Relaxed structures from a DFT study of an O vacancy near the interface of SiO2 on relaxed Si0.25Ge0.75(001)

They can include metastable forms and reference structures, such as a clean host or a free molecule. Learned potentials proposed many of the starting structures, and made any amorphous part.

A periodic cell (Ge70H4O71Si66), relaxed in HSE06:
211
Lattice="11.2212 0 0 0 11.2212 0 0.0683 0.5976 30.4881" pbc="T T T"
O 10.624 5.527 0.041
O 11.195 0.379 0.261
O 5.43 9.3 0.432
O 3.629 11.116 0.417
Ge 6.708 1.189 0.471
Ge 1.705 7.435 0.46
Si 1.054 1.557 0.634
Si 6.733 6.392 0.726
Si 4.845 4.859 0.801
Si 10.155 10.441 0.781
Si 9.671 4.497 0.857
Si 2.794 0.433 1.747
Si 5.937 8.391 1.699
Ge 5.729 2.946 1.941
Ge 2.94 5.863 1.895
Ge 0.153 8.697 1.926
Ge 8.401 0.228 1.998
Ge 11.133 3.052 2.025
Ge 8.379 5.775 2.302
Ge 4.2 1.626 3.305
Ge 1.49 4.429 3.312
Ge 4.344 7.317 3.28
Ge 7.103 9.853 3.292
Ge 1.628 10.085 3.278
Ge 9.913 7.317 3.392
Ge 9.778 1.637 3.469
Ge 7.074 4.221 3.577
Ge 5.623 0.107 4.657
Ge 0.073 0.165 4.72
Si 2.861 3.031 4.737
Si 2.955 8.678 4.723
Ge 0.065 5.814 4.752
Ge 5.61 5.773 4.768
Si 8.517 8.64 4.803
Si 8.503 2.969 4.963
Ge 1.469 1.622 6.116
Si 4.211 4.389 6.149
Ge 7.099 7.196 6.125
Ge 1.512 7.258 6.093
Si 4.269 10.008 6.144
Si 9.891 10.008 6.149
Ge 7.04 1.514 6.153
Si 9.9 4.415 6.19
Ge 2.876 0.185 7.531
Ge 5.624 2.982 7.525
Ge 2.851 5.799 7.539
Ge 0.058 8.618 7.538
Ge 5.663 8.616 7.524
Ge 0.061 3.009 7.555
Ge 8.488 5.789 7.564
Ge 8.49 11.366 7.559
Ge 4.233 1.606 8.996
Ge 9.864 1.599 8.976
Ge 1.468 4.387 8.99
Ge 7.074 4.355 8.969
Ge 4.247 7.22 8.961
Ge 9.858 7.222 8.992
Ge 1.479 9.996 8.984
Ge 7.078 9.974 8.985
Si 2.866 3.017 10.388
Si 8.488 2.988 10.369
Ge 5.627 5.769 10.362
Ge 11.234 5.758 10.392
Si 2.874 8.604 10.379
Si 8.453 8.606 10.384
Ge 0.041 11.393 10.399
Ge 5.655 11.393 10.392
Ge 1.466 7.176 11.749
Si 4.25 9.978 11.747
Si 9.822 9.979 11.729
Ge 1.477 1.629 11.786
Ge 7.098 1.616 11.776
Si 9.834 4.345 11.767
Si 4.228 4.388 11.76
Ge 7.042 7.196 11.76
Ge 5.666 3.066 13.148
Ge 8.429 5.733 13.137
Ge 11.187 8.556 13.081
Ge 2.911 11.398 13.145
Ge 11.249 3.022 13.211
Ge 2.834 5.731 13.199
Ge 5.591 8.581 13.182
Ge 8.494 11.379 13.174
Ge 1.392 9.969 14.417
Ge 9.834 7.103 14.549
Ge 4.342 1.623 14.568
Ge 9.844 1.613 14.632
Ge 4.14 7.2 14.641
Ge 7.089 9.932 14.568
Ge 1.45 4.361 14.725
Ge 7.005 4.463 14.68
Si 8.499 8.535 15.929
Si 2.652 8.606 15.923
Ge 0.081 11.355 15.948
Si 2.889 2.887 16.037
Si 8.426 3.02 15.994
Ge 5.75 11.376 15.98
Ge 11.228 5.825 16.136
Ge 5.566 5.914 16.14
Ge 3.763 10.388 17.023
Si 2.039 0.882 17.111
Si 10.295 9.524 17.11
Si 7.196 1.551 17.338
Si 0.815 7.844 17.259
Si 4.266 4.296 17.397
Si 7.059 7.376 17.426
Ge 9.903 4.203 17.5
H 10.927 3.156 17.967
O 8.369 0.888 18.305
O 7.768 6.273 18.375
O 3.309 5.077 18.52
O 6.463 8.505 18.47
H 3.973 10.038 18.494
Si 5.537 2.658 18.553
O 9.853 9.943 18.644
O 1.842 0.847 18.767
O 0.992 7.708 18.908
O 4.351 1.603 18.981
Si 8.872 5.491 19.25
Si 8.954 11.061 19.389
O 0.893 5.221 19.635
Si 2.915 1.591 19.723
Si 2.385 4.638 19.777
O 9.938 6.582 19.819
O 2.301 3.057 19.891
O 6.227 3.134 19.939
Si 0.321 6.697 19.979
Si 6.606 9.112 19.966
O 7.654 10.338 20.041
O 9.909 0.595 20.482
O 8.105 4.834 20.527
O 5.141 9.597 20.491
Si 6.691 4.215 21.023
O 7.103 7.976 21.028
O 5.516 5.312 21.146
O 3.151 0.961 21.173
O 2.933 5.17 21.181
O 0.69 7.155 21.48
O 4.027 7.454 21.567
Si 4.429 8.991 21.827
Si 4.191 5.88 21.864
Si 10.521 11.461 21.951
O 3.116 9.82 22.242
O 10.002 9.955 22.186
O 0.913 11.43 22.177
O 6.888 3.447 22.418
Si 2.521 11.329 22.379
Si 6.91 7.994 22.639
O 9.893 1.255 23.036
O 5.614 8.94 22.96
Si 0.485 6.869 23.054
O 6.68 6.501 23.204
O 10.871 5.503 23.27
O 4.085 5.545 23.45
O 8.214 8.505 23.381
Si 9.679 9.109 23.506
O 10.836 8.036 23.73
O 3.045 0.654 23.808
Si 6.548 3.011 23.931
O 1.867 6.805 23.862
O 5.198 2.146 24.043
O 7.734 2.033 24.414
Si 9.342 1.957 24.381
O 9.913 3.444 24.434
Si 10.062 5.022 24.581
Si 3.111 6.125 24.617
O 8.652 5.778 24.741
Si 7.053 5.887 24.661
O 6.455 4.383 24.809
O 9.61 10.043 24.786
Si 4.064 1.345 24.866
O 3.886 7.278 25.444
O 2.657 4.956 25.634
O 9.821 1.187 25.719
O 3.2 2.404 25.709
O 6.479 6.928 25.766
O 10.908 5.364 25.906
O 4.736 11.516 25.919
Si 10.207 10.869 25.995
O 0.598 10.713 26.09
Si 5.123 7.519 26.458
Si 3.034 3.721 26.629
O 5.171 9.087 26.865
Si 4.496 10.531 27.196
O 4.462 4.053 27.328
O 9.565 10.27 27.353
O 2.894 10.378 27.36
Si 10.763 5.159 27.491
Si 1.422 10.994 27.461
O 1.363 1.351 27.73
O 4.923 6.635 27.797
O 11.168 3.637 27.889
O 9.242 5.526 27.933
Si 1.391 2.913 28.151
O 0.613 6.158 28.201
O 6.768 4.746 28.335
Si 5.187 5.116 28.294
O 5.05 11.131 28.617
Si 10.3 9.754 28.692
O 0.635 10.227 28.65
O 10.339 8.159 28.888
Si 8.066 5.408 29.04
Si 0.209 7.094 29.472
H 7.449 2.345 29.71
O 7.54 6.811 29.711
O 1.664 2.903 29.761
O 4.529 4.994 29.756
O 9.519 10.422 29.929
O 8.68 4.474 30.235
Si 5.142 11.331 30.249
H 2.781 9.035 30.386

A periodic cell (Ge140H8O143Si132, charge +2), relaxed in HSE06:
423
Lattice="11.2212 11.2212 0 -11.2212 11.2212 0 0.0683 0.5976 30.4881" pbc="T T T"
O -0.711 5.57 0.098
O -0.6 16.663 0.058
O -0.078 11.496 0.319
O 5.397 9.292 0.412
Ge 1.686 18.637 0.424
Ge 1.67 7.369 0.466
O -5.867 9.283 0.487
O -7.652 11.115 0.458
O 3.564 11.08 0.491
Ge -4.526 12.376 0.504
Ge 6.628 12.435 0.462
Si 10.166 10.608 0.614
Si 4.783 4.798 0.728
Si -4.516 6.368 0.738
Si 4.792 16.059 0.726
Si -4.562 17.584 0.706
Si -1.105 10.309 0.802
Si 0.96 12.663 0.83
Si -1.601 4.515 0.95
Si -1.601 15.67 0.868
Si 1.16 1.707 1.029
Si -5.325 8.354 1.731
Si 5.9 8.376 1.68
Ge 0.149 20.006 1.817
Ge 2.923 5.817 1.887
Ge 8.392 11.51 1.93
Si -8.392 11.559 1.884
Si 2.746 11.572 1.854
Ge -5.517 14.154 1.923
Ge 5.645 14.17 1.937
Ge 2.891 17.04 1.863
Ge 0.13 8.612 1.964
Ge -2.849 11.368 2.005
Ge -0.191 14.224 2.104
Ge -0.172 3.132 2.242
Ge -2.886 17 2.271
Ge -2.915 5.77 2.373
Ge 7.123 9.847 3.234
Ge -6.926 7.257 3.275
Ge 4.317 7.29 3.273
Ge -4.146 9.805 3.32
Ge -9.633 10.031 3.327
Ge 1.592 9.998 3.333
Ge 4.157 12.834 3.33
Ge 1.444 15.613 3.304
Ge -1.343 18.578 3.316
Ge 1.509 4.461 3.414
Ge -1.343 7.282 3.444
Ge -6.999 12.848 3.357
Ge -1.512 1.604 3.545
Ge -1.52 12.791 3.514
Ge -4.172 15.437 3.563
Ge 7.004 15.406 3.597
Ge 5.629 11.322 4.639
Si -8.294 8.615 4.747
Ge -5.596 11.303 4.695
Ge 0.043 11.347 4.744
Ge 0.036 17.051 4.704
Ge 0.055 0.15 4.758
Si 2.86 3.012 4.791
Ge 0.041 5.816 4.826
Ge 5.592 5.763 4.766
Si -2.734 8.614 4.846
Si 2.935 8.62 4.761
Si 8.502 8.64 4.784
Si 2.819 14.237 4.757
Ge 5.565 16.973 4.793
Si -2.79 2.952 5.01
Si -2.774 14.164 4.973
Ge -4.156 7.165 6.15
Si -6.98 9.98 6.146
Si 4.27 9.986 6.127
Ge 1.438 12.815 6.126
Ge -4.135 18.406 6.114
Ge 1.473 18.445 6.111
Ge 1.454 1.603 6.151
Si -1.353 4.385 6.215
Si 4.211 4.384 6.175
Ge 1.496 7.244 6.157
Si -1.353 9.986 6.177
Si 9.87 9.985 6.161
Ge -4.21 12.721 6.196
Ge 6.997 12.706 6.195
Si -1.35 15.63 6.153
Si 4.17 15.59 6.168
Ge -5.586 8.598 7.541
Ge 5.654 8.604 7.525
Ge 2.869 11.383 7.529
Ge 0.032 14.226 7.544
Ge 0.037 2.988 7.582
Ge -2.759 5.766 7.591
Ge 2.844 5.775 7.573
Ge 0.035 8.612 7.58
Ge 8.476 11.344 7.579
Ge -8.359 11.374 7.554
Ge -2.741 11.353 7.583
Ge -5.617 14.193 7.559
Ge 5.585 14.19 7.551
Ge -2.746 16.994 7.556
Ge 2.82 16.995 7.562
Ge 0.034 19.818 7.558
Ge -1.376 1.576 8.995
Ge 1.457 4.362 9.007
Ge -7 7.2 8.972
Ge -1.384 7.204 9.011
Ge 4.243 7.209 8.97
Ge 7.068 9.949 8.996
Ge -9.759 9.97 9.001
Ge -4.159 9.958 8.992
Ge 1.474 9.987 8.999
Ge -7.008 12.81 9.013
Ge -1.37 12.818 8.982
Ge 4.205 12.807 9.011
Ge -4.151 15.565 8.979
Ge 1.441 15.581 9
Ge 7.05 15.552 8.989
Ge -1.385 18.419 9
Ge 0.008 5.745 10.399
Si -2.787 8.594 10.399
Si 2.869 8.59 10.39
Ge -5.571 11.383 10.401
Ge 0.038 11.395 10.408
Ge 5.647 11.38 10.394
Si -8.371 14.215 10.409
Si -2.742 14.196 10.386
Si 2.841 14.217 10.406
Si 8.47 14.187 10.388
Ge -5.596 16.983 10.372
Ge -0.001 16.962 10.401
Ge 5.609 16.981 10.378
Si -2.782 19.804 10.4
Si 2.859 19.801 10.398
Ge 0.032 22.596 10.414
Si -6.973 9.961 11.745
Si -1.407 9.974 11.729
Si 4.248 9.966 11.749
Si -1.406 21.179 11.736
Si -1.393 4.334 11.764
Ge -4.194 7.189 11.773
Ge 1.464 7.16 11.755
Ge -9.759 12.83 11.802
Ge -4.129 12.824 11.79
Ge 1.463 12.835 11.813
Ge 7.083 12.812 11.79
Si -6.997 15.595 11.759
Si -1.394 15.552 11.779
Si 4.209 15.594 11.765
Ge -4.189 18.402 11.779
Ge 1.452 18.371 11.764
Ge -2.789 5.729 13.132
Ge -0.037 8.549 13.078
Ge -8.307 11.375 13.141
Ge -0.04 19.762 13.094
Ge 0.015 3.013 13.213
Ge 2.839 5.719 13.204
Ge -5.637 8.58 13.2
Ge 5.585 8.578 13.194
Ge -2.731 11.364 13.188
Ge 2.914 11.378 13.155
Ge 8.488 11.353 13.181
Ge 0.017 14.232 13.232
Ge -5.558 14.283 13.159
Ge 5.651 14.273 13.153
Ge -2.794 16.94 13.151
Ge 2.823 16.933 13.219
Ge 1.398 9.945 14.42
Ge 1.404 21.172 14.416
Ge -1.384 7.097 14.545
Ge 4.137 7.198 14.644
Ge -4.13 9.922 14.592
Ge 7.094 9.907 14.584
Ge -6.874 12.818 14.557
Ge -1.377 12.814 14.647
Ge 4.343 12.823 14.579
Ge 9.836 12.82 14.622
Ge -1.388 18.305 14.56
Ge 4.128 18.42 14.644
Ge 1.445 4.351 14.711
Ge 1.443 15.559 14.744
Ge -4.219 15.681 14.692
Ge 7.005 15.682 14.653
Si -2.711 8.519 15.946
Si 2.649 8.587 15.938
Ge 0.091 11.326 15.949
Si 2.651 19.821 15.944
Ge 0.092 22.572 15.923
Ge -5.472 11.374 16.005
Ge 5.768 11.363 15.993
Si -8.326 14.096 15.997
Si 2.886 14.079 16.045
Si -2.796 14.234 15.998
Si 8.418 14.243 15.965
Si -2.716 19.732 15.951
Ge 0.008 5.815 16.128
Ge 5.576 17.131 16.116
Ge 5.579 5.941 16.156
Ge 0 17.032 16.153
Ge -7.469 10.393 17.041
Ge 3.782 10.363 17.022
Si -0.906 9.502 17.125
Si -9.184 12.117 17.092
Si 2.051 12.06 17.115
Si -0.906 20.743 17.084
Si 0.82 7.811 17.29
Si 7.222 12.786 17.334
Si -6.959 15.516 17.338
Si 0.805 19.056 17.268
Si -4.167 7.364 17.424
Si -4.013 12.782 17.357
Si 4.286 15.504 17.353
Ge -1.32 4.189 17.468
Si 7.069 7.394 17.488
Ge -1.338 15.421 17.512
H -0.302 3.141 17.942
H -0.326 14.375 18.003
O -2.84 12.124 18.326
O 8.467 12.184 18.262
O 3.256 5.039 18.447
O -3.48 6.25 18.378
O -4.744 8.51 18.469
O 6.511 8.581 18.5
H 3.976 10.004 18.491
H -7.279 10.053 18.518
Si -5.692 13.909 18.527
Si 5.531 13.867 18.537
O 3.358 16.341 18.465
O -3.492 17.511 18.481
O -1.321 21.19 18.617
O -1.332 9.959 18.655
O 1.865 11.98 18.776
O -9.399 12.142 18.752
O 1.005 7.641 18.942
O -6.866 12.82 18.901
O 0.942 18.943 18.929
O 4.368 12.786 18.972
Si -2.356 5.458 19.216
Si 9.053 11.134 19.339
Si -2.369 16.678 19.287
Si -2.239 11.07 19.392
O 0.923 16.433 19.548
Si 2.397 4.63 19.749
O 0.878 5.143 19.655
Si -8.272 12.817 19.688
Si 2.916 12.811 19.683
O 2.277 14.273 19.684
Si 2.412 15.849 19.681
O -1.292 6.546 19.796
O 6.139 14.413 19.932
O -1.284 17.734 19.887
O 2.405 3.062 20.012
Si 0.306 6.624 19.989
Si -4.569 9.109 19.961
Si 6.675 9.267 19.958
O 7.744 10.467 20.019
O -5.156 14.432 19.976
Si 0.323 17.871 19.968
O -3.523 10.331 20.052
O 10.045 11.857 20.426
O -3.095 4.781 20.499
O -6.008 9.639 20.524
O 5.248 9.855 20.491
O -1.31 11.829 20.504
O -3.121 15.965 20.568
O -5.604 16.834 20.932
O -4.072 7.953 21.001
Si 6.678 15.476 20.993
Si -4.629 15.551 20.981
O 3.013 5.285 21.081
O 7.158 8.158 21.054
O -7.981 12.108 21.099
O 2.997 16.274 21.116
O 5.586 16.665 21.106
O 3.975 7.693 21.167
O 3.099 12.341 21.203
O 3.905 18.702 21.263
O 0.636 7.012 21.523
O 0.756 18.204 21.485
Si 4.246 6.164 21.566
Si -6.798 8.927 21.749
Si 4.412 9.158 21.696
Si 4.182 17.17 21.701
Si 10.609 11.438 21.888
Si -0.733 11.481 21.981
O -1.043 21.111 22.04
O -1.106 9.93 22.198
O 3.089 9.95 22.156
O -10.224 11.483 22.209
O -8.057 9.799 22.274
Si -8.622 11.313 22.32
O 0.869 11.586 22.258
Si 2.487 11.449 22.386
O 6.824 14.692 22.384
O -4.758 14.862 22.461
Si -4.263 7.926 22.609
Si 6.933 8.207 22.653
O -5.689 8.663 22.926
O 5.491 8.927 22.917
O -1.539 12.412 23.047
O 9.877 12.355 22.991
Si 0.468 17.974 23.047
Si 0.482 6.81 23.108
O 4.303 6.02 23.176
O -4.206 6.422 23.188
O -4.252 17.919 23.232
O -3.086 8.701 23.348
O 4.136 17.054 23.313
O 8.119 8.987 23.401
O -0.169 16.53 23.42
Si -1.5 20.341 23.371
O -0.139 5.387 23.538
Si -1.55 9.101 23.494
O -0.697 18.977 23.495
O -0.519 7.903 23.711
O -7.987 11.949 23.712
O 1.918 6.949 23.842
O 3.04 11.921 23.831
Si 6.549 14.24 23.897
O 1.825 18.198 23.897
Si -4.781 14.52 24.012
O 5.145 13.478 24.075
O -1.416 3.353 24.316
Si -2.149 13.143 24.343
O 7.665 13.141 24.293
Si 9.269 13.077 24.295
O -3.791 13.294 24.309
Si 3.292 6.343 24.379
O -1.643 14.655 24.366
Si 3.159 17.523 24.515
O -1.09 21.186 24.646
Si -1.066 4.845 24.742
Si -3.982 5.863 24.693
O -6.306 13.979 24.66
Si -1.128 16.139 24.66
Si -3.973 17.356 24.717
O -1.528 9.995 24.798
O 6.613 15.592 24.807
Si 4.048 12.622 24.887
O -4.666 15.873 24.879
O -2.396 17.13 24.875
O -2.39 5.748 24.966
Si -7.289 12.523 25.008
O 3.084 4.88 25.095
O 3.963 7.363 25.415
O 2.789 16.23 25.39
O 3.936 18.596 25.446
O -4.672 6.941 25.702
O 9.72 12.311 25.653
O -1.757 12.373 25.708
O 6.589 7.161 25.785
O 3.171 13.656 25.757
Si -7.395 14.896 25.789
Si 10.345 10.856 25.92
O 4.749 11.577 25.928
O -8.259 13.525 25.858
Si -1.119 10.912 26.013
O -6.456 11.55 25.962
O -0.293 16.18 26.027
O -0.234 4.788 26.131
O 0.495 10.979 26.113
O 0.726 22.2 26.158
Si -6.004 7.548 26.421
Si 5.171 7.619 26.462
Si 3.208 15.1 26.451
O -5.934 9.125 26.846
O 5.12 9.158 26.938
O 4.657 15.399 27.095
Si 4.439 10.618 27.21
O -6.689 15.264 27.153
O -1.538 21.331 27.198
Si -6.652 10.514 27.251
O 2.829 10.501 27.285
O -1.689 10.231 27.365
O -8.257 10.356 27.367
Si 1.359 11.104 27.48
Si -9.719 10.955 27.566
Si -0.537 16.283 27.61
Si -0.461 4.814 27.718
O 4.945 6.616 27.711
O 2.183 15.107 27.677
O 5.041 17.915 27.782
O 1.306 12.65 27.882
O -2.06 16.758 27.922
O -1.947 5.364 28.034
O -9.752 12.471 28.137
Si -6.042 16.326 28.223
Si 5.247 16.369 28.234
O 0.479 17.421 28.172
O -0.25 3.292 28.332
O -0.27 14.827 28.287
O -4.483 15.917 28.309
O 0.628 5.829 28.364
O 6.801 15.938 28.381
Si 1.191 14.132 28.47
O 0.623 10.217 28.613
O 4.952 11.198 28.649
Si -0.916 20.916 28.624
O 0.679 21.261 28.606
O -0.762 8.045 28.711
Si -0.898 9.653 28.654
O -6.156 11.131 28.669
Si -3.212 16.61 29.042
O -1.013 19.38 29.049
Si 0.716 2.269 29.092
Si -3.141 5.346 29.127
Si 0.21 6.968 29.47
Si 0.135 18.288 29.503
O 9.589 10.651 29.714
H -3.808 13.501 29.715
H 7.325 13.575 29.67
O -6.748 16.174 29.655
O 4.514 16.207 29.66
O -3.767 18.011 29.683
O -3.639 6.776 29.755
O -1.673 10.217 29.948
O 1.605 14.066 30.018
O 1.733 3.018 30.099
O -2.607 15.682 30.239
O -2.568 4.416 30.349
Si -6.114 11.326 30.317
Si 5.067 11.338 30.285
H 2.784 20.174 30.283
H 2.74 8.965 30.373
O 0.063 1.34 30.451
